Calculated properties

Crystal	Space group	System	Functional	Remark	Result
single-layer α-In₂Se₃-structured In₂SSe₂ with atomic planes S/In/Se/In/Se from the bottom up	-	polar form = fourfold metal below, reversed form = fourfold metal above, evaluated at the polar form's lattice	r2SCAN+rVV10	not checked against measurements	vacuum-aligned VBM (top-side vacuum, at fractional distance 0.30 from Γ to M) -5.474 eV; CBM energy at the Γ point referenced to the top-surface vacuum level -4.044 eV
amorphous Si₂N₂O surface bearing 1.7 NH₂, 3.4 OH and 3.4 NH nm⁻²	-	O atom (in C2HF3O2; bonded to C, and to Si of the surface) of reacted CF3COOH (inserted into a surface Si-N bond), at a coverage of 0.85/nm²	r2SCAN ΔSCF on r2SCAN+rVV10 geometries	not checked against measurements; one small patch, and a learned potential made the glass; the surface is metastable, as it has a lower form; other products may be lower	O 1s core-level shift (CLS) from the line of O bound to C in gas-phase CF₃COOH -1.93 eV; initial-state contribution to the O 1s core-level shift relative to O bonded to C in gas-phase CF₃COOH -0.31 eV; final-state contribution to the O 1s core-level shift relative to O bonded to C in gas-phase CF₃COOH -1.62 eV
titanium monoaluminide	P4/mmm	L1₀ structure, [101] tensile loading, all other stress components relaxed	r2SCAN meta-GGA	run without spin, though a magnetic state lies lower at the highest stress	minimum phonon frequency over q-points commensurate with a small supercell at a tensile strain of 12.5% (excluding acoustic modes at Γ, imaginary given as negative) 1.72 THz
O_i near the a-Al₂O₃/a-InGa₃Zn₂O₈ interface	-	0.8 Å into amorphous InGa₃Zn₂O₈ from interface 1, bonded to 1 O + 1 Zn at charge +1 and to 1 Al + 1 Ga + 1 Zn at charge -2	r2SCAN meta-GGA	one site in one model; the glass itself may hold the carrier; includes a wider rearrangement of the stack; the defect moves or rebonds away from this site; not converged with the cell's size; its depth differs with its charge; the same calculation in HSE06 missed its lab check	(0/-2) charge transition level above the a-InGa₃Zn₂O₈ VBM 1.12 eV
Hf(HF)(NH)F₂ on the mixed hafnium/nitrogen-terminated HfN (100) surface	-	-	RPBE//rev-vdW-DF2	the same calculation in rev-vdW-DF2 missed its lab check; some starts fell apart, so it may be short-lived	ΔE_form (ref. Hf(s), HF(g), NH₃(g), H₂(g)) -4.86 eV
bixbyite In2O3	Ia-3	Ru on In's site, charge +1, spin 1, on the In site with 6 O at a mean 2.18 Å, about Ci symmetry, nucleus: Ru with 6 O at 1.97 to 2.05 Å, part of the defect and with the most spin	r2SCAN on HSE06 geometries	not checked against measurements	¹⁰¹Ru nuclear quadrupole coupling constant e²qQ/h 141 MHz
gold	Fm-3m	Sn solute substituting for Au at the 60° dislocation with Burgers vector 1/2⟨110⟩, b = 1/2⟨110⟩, line direction ⟨110⟩, slip plane (111), defect spacing of 8.7 Å along the line	DFT (PBEsol)	the same calculation in r2SCAN missed its lab check in other metals	defect–dislocation binding energy, positive for attraction 0.29 eV
the reaction Ru(acac)2(CO)2* → Ru(acac)(CO)2* + acac* on Ru(10-15) precovered with 4.1 CH3 per nm²	-	1.69 nm² cell, acac: acetylacetonate	harmonic transition-state theory on RPBE//rev-vdW-DF2	DFT didn't follow the whole path; may be too fast, as any rise to the separated fragments isn't counted; the reactant is unbound in this method, so this means little	base-10 logarithm of the forward reaction rate constant in s⁻¹ at 200 °C -1.0; base-10 logarithm of the forward reaction rate constant in s⁻¹ at 300 °C 1.3; base-10 logarithm of the forward reaction rate constant in s⁻¹ at 400 °C 2.9
OH-terminated amorphous HfO₂ (6.7 OH/nm²)	-	reaction O-H* + ZnEt2 → O-ZnEt* + C2H6 (first ligand exchange), 1.19 nm² supercell	r2SCAN+rVV10	one patch of a glass that a learned potential made	product-state bond length of the newly formed Zn–O bond 1.97 Å
InGaZnO4	P2/m	Ir on Ga's site, Ga and Zn ordered in rows, charge 0, spin 1, about Cs symmetry, nucleus: Ga with 5 O at 1.86 to 2.21 Å, 3.39 Å from the atom with the most spin, mean of 2 alike	DD-PBE0 on HSE06 geometries	-	⁶⁹Ga quadrupole coupling constant 13.6 MHz; net spin within the atom's Voronoi cell 0.011 electrons
gaseous SiCl2Br	-	name: bromodichlorosilyl radical	binary-encounter-Bethe (BEB) theory on G0W0 levels//ωB97X-D3(BJ)	this method missed its lab check	maximum total EI cross section 13.9 Å²
interstitial Mo in amorphous GeS₂	-	ensemble mean over amorphous models, lowest-energy site in each	HSE06 on r2SCAN geometries	not checked against measurements; a learned potential made the glass; the guest binds to a flaw of the glass in some cells; this method may prefer other sites; inside a band	trap level Et − Ev (4+/3+) -0.93 eV
α-cristobalite SiO₂(101) with a single-silanol density of 4.9 nm⁻²	-	reaction O-SiH2(NEt2)* + N2H4 → O-SiH2(NHNH2)* + HNEt2 (co-reactant's ligand exchange; following O-H* + SiH2(NEt2)2 → O-SiH2(NEt2)* + HNEt2; the grafted Si is bonded to one O of the surface), cell area 1.63 nm²	HSE06-D3(BJ)//r2SCAN+rVV10	-	computed HOMO–LUMO gap of the thin slab before reaction (including surface states) 6.03 eV; top of the slab's occupied states referenced to vacuum before the step -6.91 eV; lowest unoccupied orbital energy of the unreacted slab on the vacuum scale -0.88 eV; computed post-reaction bandgap of the thin slab with surface states included and any volatile product desorbed 6.78 eV; highest occupied level of the slab relative to the vacuum level after the reaction and removal of any gaseous product -7.77 eV; lowest unoccupied eigenvalue of the final-state slab (E_vac = 0, any gas-phase product removed) -0.99 eV
beta-gallia	-	Gaᵢ-N_O complex, charge +1, spin 1/2, on the O site with 3 Ga at a mean 1.87 Å, about Cs symmetry, nucleus: O with 4 Ga at 1.95 to 2.06 Å, 1.95 Å from the atom with the most spin, mean of 2 alike	DD-PBE0 on HSE06 geometries	this charge is never the stable one	a_iso(¹⁷O) -78.4 MHz; axial component of the ¹⁷O hyperfine tensor, (A∥ − A_iso)/2 -11.4 MHz; CQ(¹⁷O) -1.14 MHz; net spin within the atom's Voronoi cell 0.075 electrons
CF3 adsorbed on bare monoclinic ZrO2(-111)	-	coverage 0.75 per nm², intact	r2SCAN+rVV10	at best metastable, as a reacted form is lower in r2SCAN+rVV10	Bader net charge on the adsorbed molecule or its fragments 0.51 e; vacuum energy level shift on adsorption 0.12 eV; absolute value of the Hirshfeld magnetic moment on the adsorbate 0.00 μ_B
zinc-blende gallium(III) arsenide	-	V_As-Be_Ga complex, spin-polarized, total moment 0 μB at charge state 0 and 1 μB at charge state -1, not the lowest-energy structure but a metastable one at charge state 0	HISS + one-dimensional multiphonon theory with HSE06 coupling	one charge is never the lowest (negative U); such values missed their lab check badly, and real capture can be far faster	direct multiphonon electron capture cross-section at 300 K, charge state 0 2.3e-15 cm²